Calculated properties

- Hf6PtPd [Pm-3]: HSE volume 19.8 Å³ per atom